Zr2AuAg intermetallic in Cmmm, #65; HSE06 (remark: doubtful: it relaxed to a cell whose proportions differ from the given one's by over 8%); B0 121 GPa
Cu3RbTeSe in P3m1, #156; PBEsol; B0 18 GPa
HfZrO4 in I41/a; PBEsol; B0 198 GPa
HfTiAl6 intermetallic in P4/mmm, #123; PBEsol; B0 111 GPa
ZrCu2In intermetallic in Pmmm, #47; PBEsol; B0 115 GPa
Cu2ZnI4 in P-42m; AM05; B0 23 GPa
rubidium potassium cadmium antimonide (RbKCd2Sb2) in P-3m1, #164; PET-OMAD-S (machine-learned potential); B0 23 GPa
iron cobalt nickel nitride (FeCo2NiN) in P4/mmm, #123; HSE06; B0 182 GPa
chromium manganese cobalt silicide (CrMnCoSi) in F-43m, #216; r2SCAN (remark: doubtful: the run may have ended in a false, metastable or unconverged electronic or spin state); B0 186 GPa
cadmium silver chloride (CdAgCl3) in P-31m, #162; PBEsol; B0 23 GPa
CaYZn intermetallic in I4mm, #107; PBEsol; B0 38 GPa
AgYPd2 intermetallic in P4/mmm, #123; PET-OMat-S (machine-learned potential); B0 97 GPa
In5P4Sb in R3m; MACE-MPA-0 (machine-learned potential); B0 59 GPa
MgPtPdAl intermetallic in F-43m, #216; HSEsol; B0 158 GPa
Nb5Cu in Cmmm; PET-OMat-S (machine-learned potential); B0 164 GPa
potassium niobium sulfide (KNbS2) in P-6m2, #187; PBEsol; B0 78 GPa
zinc indium tin nitride (ZnIn2SnN4) in I-42m, #121; PBEsol; B0 140 GPa
strontium lead sulfide (Sr2PbS3) in P-3m1, #164; PET-OMat-S (machine-learned potential); B0 49 GPa
yttrium indium oxide (YInO3) in R3c, #161; LDA; B0 162 GPa
Al2Ga2N3P in Pmm2, #25; PBEsol; B0 152 GPa
SnSi4O9 in C2; MACE-MPA-0 (machine-learned potential); B0 110 GPa
MgSc2Pd3 intermetallic in P4/mmm, #123; PET-OMat-S (machine-learned potential); B0 98 GPa
MgPt2Ga intermetallic in P4/mmm, #123; PBEsol; B0 172 GPa
ScSbS2 in P1, #1; PBEsol; B0 40 GPa
AlIn2P2As in I-4m2, #119; GFN1-xTB (tight binding); B0 66 GPa
C5Bi4 in R3c; rVV10; B0 44 GPa
CaMgAu2 in P4/mmm; PBEsol; B0 71 GPa
BaSr2CaZn intermetallic in P4/mmm, #123; PBEsol; B0 17 GPa
RbLiZrF6 in P312; LDA; B0 33 GPa
magnesium gallium tin nitride (MgGa2SnN4) in I-42m, #121; PET-OMAD-S+D3(BJ) (machine-learned potential); B0 159 GPa
HfBa2OS3 in Immm, #71; HSE06; B0 73 GPa
Mn2CoGa intermetallic in P4mm, #99; PBEsol (remark: doubtful); B0 186 GPa